PBEsol gives monoclinic Sn2InPd8 [C2/m] a calculated band-gap energy of 0.00 eV.

rev-vdW-DF2 predicts that SnO [I4/m] (+1.2% biaxial strain in the (100) plane) has a calculated band-gap energy of 1.23 eV. When unstrained SnO (P4/nmm) is measured, the band gap is 0.7 eV.

PBEsol predicts that rhombohedral Cu3AgCo [R3m] (-3% biaxial strain in the (0001) plane) has a calculated band-gap energy of 0.00 eV.

HSE06 gives PdNi4Cu4In3 [P3m1] (at 9 GPa) a calculated band-gap energy of 0.00 eV.

AM05 gives rhombohedral Al2Ca [R-3m] (on the lattice of CaSn2) a calculated band-gap energy of 0.00 eV.

DSH gives orthorhombic C14H8ClNO2 [P2_12_12_1] (at 1.5 GPa) a calculated band-gap energy of 3.79 eV.

DD-PBE0 gives Sr3V2O8 [R-3m] (+2% biaxial strain in the (10-10) plane) a calculated band-gap energy of 6.20 eV. In the lab, unstrained Sr3V2O8 (rhombohedral, R-3m) shows an optical gap of 3.85 eV (fundamental absorption boundary, optical absorption).

HSE06 predicts that a sheet of SnSeTe (+2% biaxial strain in its plane) has a calculated band-gap energy of 0.47 eV.

HSE06+D3(BJ) gives In2Sb2S3Te3 [P2/m] (+3.6% shear strain between [100] and [010]) a calculated band-gap energy of 0.00 eV.

HISS+SOC predicts that orthorhombic TiPtMo [Cmmm] has a calculated band-gap energy of 0.00 eV.

LDA gives trigonal SnTiZrSe6 [P3m1] a calculated band-gap energy of 0.00 eV.

HSE06 predicts that rhombohedral Al3Ga2In2P7 [R3m] has a calculated band-gap energy of 1.79 eV.